First-principles data

Formula & Space group & System & Method & Remark & Result \\
\hline
InN & - & copper on the indium site (Cu$_{\mathrm{In}}$), using elemental reference phases for the atomic chemical potentials & HSE06 & an unsure finite-size correction; not checked against measurements & formation energy with Fermi level in mid gap 3.06 eV; most stable charge with Fermi level in mid gap 2 e; formation energy with Fermi level at valence band top (charge +2) 2.38 eV; formation energy with Fermi level at valence band top (charge 0) 3.67 eV \\
tungstenite (WS$_{2}$) & P6$_{3}$/mmc & fluorine interstitial (F$_{\mathrm{i}}$), using elemental reference phases for the atomic chemical potentials & rev-vdW-DF2 with HSE06 band edges & a lower state may be missing; not checked against measurements & formation energy with Fermi level in mid gap -1.12 eV; most stable charge with Fermi level in mid gap -1 e \\
rutile GeO$_{2}$ & P4$_{2}$/mnm & silicon on the germanium site (Si$_{\mathrm{Ge}}$), using elemental reference phases for the atomic chemical potentials & rev-vdW-DF2 with HSE06 band edges & not checked against measurements & formation energy with Fermi level in mid gap -3.19 eV; most stable charge with Fermi level in mid gap 0.00 e \\
zinc blende AlP & - & boron interstitial (B$_{\mathrm{i}}$), using elemental reference phases for the atomic chemical potentials & r2SCAN with HSE06 band edges & a lower state may be missing; not checked against measurements & formation energy with Fermi level in mid gap 3.98 eV; most stable charge with Fermi level in mid gap 1 e \\
cubic Sc2O3 & Ia-3 & interstitial Li, with the pure elements as reservoirs & HSE06 & a lower state may be missing; not checked against measurements & formation energy with Fermi level in mid gap -0.77 eV; most stable charge with Fermi level in mid gap 1 e; formation energy with Fermi level at valence band top (charge +1) -3.63 eV; formation energy with Fermi level at valence band top (charge 0) 1.82 eV \\
α-Sb$_{2}$Te$_{3}$ & - & aluminum interstitial (Al$_{\mathrm{i}}$), using elemental reference phases for the atomic chemical potentials & rev-vdW-DF2 with HSE06 band edges & an unsure finite-size correction; a lower state may be missing; not checked against measurements & formation energy with Fermi level in mid gap 0.43 eV; most stable charge with Fermi level in mid gap 1 e \\
ScAl$_{7}$N$_{8}$ & Cm & sodium on the aluminum site (Na$_{\mathrm{Al}}$), ordered alloy, Wyckoff position 2a, coordinated by 4 N at an average distance of 1.91 Å, chemical potentials referenced to the elemental phases & r2SCAN with HSE06 band edges & a lower state may be missing; not converged with the cell's size; not checked against measurements & formation energy with Fermi level in mid gap 5.01 eV; most stable charge with Fermi level in mid gap -2 e \\
ferroelectric LiTaO$_{3}$ & - & magnesium interstitial (Mg$_{\mathrm{i}}$), using elemental reference phases for the atomic chemical potentials & HSE06 & a lower state may be missing; the guest may have taken a host atom's site; not checked against measurements & formation energy with Fermi level in mid gap -3.71 eV; most stable charge with Fermi level in mid gap 2 e; formation energy with Fermi level at valence band top (charge +2) -9.20 eV; formation energy with Fermi level at valence band top (charge +1) -4.04 eV \\